DFT results

r2SCAN+U gives a (101)-oriented BaCoSe₂O₆ surface in Pnma (terminated by Co over O, 2 O and Se, from the bulk band edges) an electron affinity of 2.8 eV.
DFT (r2SCAN) gives a (100)-oriented spinel Sc₂MnSe₄ surface (terminated by half a layer of Mn over Sc₂Se₄, from the bulk band edges) an electron affinity of 4.4 eV.
hybrid DFT (HSE06) gives a (101̄)-oriented Ca₂Sb₂S₅ surface in P2₁/c (terminated by Ca over S, from the bulk band edges) an electron affinity of 2.5 eV.
DFT (r2SCAN) predicts that a (001)-oriented RuNiHf₂Sb₂ surface in I4̄2d (terminated by Ni (out of NiRu) over Hf₂Sb₂, from the bulk band edges) has an electron affinity of 3.6 eV.
DFT (r2SCAN) gives a (101̄)-oriented LiBrO₄·H₂O surface in C2/c (terminated by O over BrO₂H, from the bulk band edges) an electron affinity of 4.7 eV.
DFT (r2SCAN) gives a (010)-oriented MgS₂O₇ surface in P1̄ (terminated by half a layer of Mg over O, from the bulk band edges) an electron affinity of 2.5 eV.
hybrid DFT (HSE06) gives a (101̄1)-oriented NiZnSrF₆ surface in P3̄1c (terminated by F over F and Zn, from the bulk band edges) an electron affinity of 1.8 eV.
DFT (r2SCAN) predicts that a (101̄)-oriented RuLaCa₂O₆ surface in Pc (terminated by O over O, O and Ca, from the bulk band edges) has an electron affinity of 3.7 eV.
hybrid DFT (HSE06) gives a (001)-oriented Cr₂GaNaO₈ surface in C2/m (terminated by half a layer of Na over O, from the bulk band edges) an electron affinity of 3.6 eV.
hybrid DFT (HSE06) predicts that a (101)-oriented ordered ZnGe₀.₅Si₀.₅P₂ surface in I4̄ (terminated by P over Zn, from the bulk band edges) has an electron affinity of 4.1 eV.
DFT (r2SCAN) gives the (110) surface of Sr2MgRhO6 in I4/m (ending in O over MgRhO2, from the bulk band edges) an electron affinity of 5.8 eV.
hybrid DFT (HSE06) gives a (101̄1)-oriented Ca₁₀V₃O₂₄P₃F₂ surface in P6̄ (terminated by O over half a layer of Ca, O, O and CaVO, from the bulk band edges) an electron affinity of 2.0 eV.
r2SCAN+U predicts that a (110)-oriented Ni₂SiO₄ surface in Pnma (terminated by half a layer of Ni over 2 O, SiO, O, Ni, half a layer of Ni and Ni, from the bulk band edges) has an electron affinity of 0.7 eV.
r2SCAN+U predicts that a (113̄)-oriented FeCuY₂O₆ surface in P2₁/c (terminated by O over 3 O, from the bulk band edges) has an electron affinity of 5.2 eV.
hybrid DFT (HSE06) gives the (101) surface of BaAgTeF in P4/nmm (ending in Ba over AgF, from the bulk band edges) an electron affinity of 0.8 eV.
DFT (r2SCAN) predicts that a (301̄)-oriented Er₃LaS₆ surface in P2₁/m (terminated by 2 S over S, from the bulk band edges) (remark: 4f levels left out) has an electron affinity of 4.9 eV.